β-copper(I) chloride(112̄0), slab thickness = 3.8 Å | PBE+D3(BJ) | electron affinity 2.6 eV